DFT results

r2SCAN+rVV10 on rescaled r2SCAN geometries predicts that iodine trapped by the nitrogen vacancy in tetragonal Ti2N in P42/mnm (I next to 8 Ti and 3 N, host Ti displaced off the lattice sites) (remark: not checked against measurements; the lowest interstitial has a host atom off its site, which may take a high barrier to reach; in the undisturbed crystal it would dissolve less, bind to vacancies more strongly and perhaps move faster; the small cell strains the interstitial, raising its energy) has a binding energy of interstitial I to the vacancy (positive if they attract, without zero-point energy) of 1.21 eV and a binding energy of interstitial I to the vacancy (positive if they attract, with zero-point energy from r2SCAN) of 1.21 eV.